CuZn<sub>2</sub>AlTe<sub>4</sub> [#42] was studied in DFT-HSE06, where its V/N equals 28.4 Å^3/atom.
Sr<sub>2</sub>MgPd<sub>4</sub>Sb<sub>3</sub> [#115] was studied in vdW-DF-cx, where its D(E) averaged from about 0.2 eV below to about 0.2 eV above E<sub>F</sub> equals 0.420 states/eV per atom.
Within rVV10, La<sub>2</sub>SnBr<sub>2</sub> [#166] ((0001) biaxial strain, ε = +1%) is found to have a theoretical minimum direct band gap of 0.429 eV.
Mg<sub>3</sub>SnSeTe<sub>3</sub> [#160] was studied in MACE-MPA-0 (machine-learned potential), where its V/N equals 27.0 Å^3/atom.
Within rev-vdW-DF2, WMoS<sub>2</sub>Se<sub>2</sub> [#187] is found to have an electron effective mass m* of 0.64 m0.
Zr<sub>3</sub>TaC<sub>2</sub>N<sub>2</sub> [#166] ((0001) biaxial strain, ε = -1%) was studied in mTASK, where its D(E) averaged from about 0.2 eV below to about 0.2 eV above E<sub>F</sub> equals 0.263 states/eV per atom.
FeMn3Pd3 [Cm] was studied in DFT-PBEsol (remark: not the ground state), where its crystal density equals 9.166 g cm⁻³, its mean NN distance equals 2.600 Å, its unit-cell edge length a equals 8.998 Å, its b-axis lattice constant equals 2.791 Å, its c lattice constant equals 7.800 Å and its β (conventional cell) equals 93.07 degrees.
Sc<sub>6</sub>WO<sub>12</sub> [#148] ((0001) biaxial strain, ε = +1.2%) was studied in DFT-PBEsol (remark: doubtful), where its electron effective mass m* equals 4.44 m0.